substrate-free ZrO₂ film 6 cation layers thick, cut parallel to the (1̄11) plane of the monoclinic P21/c crystal, bare surfaces, 1 Hf at Zr sites per 44 Å² cell, dopants in the surface cation layer / LDA on r²SCAN+rVV10 geometries (remark: not checked against measurements) / solution energy (taking up monoclinic HfO2 and giving off monoclinic ZrO2): 0.078 eV per Hf / vacuum-level step change ΔΔE_vac (doped minus undoped, dopant side minus opposite side): 0.05 eV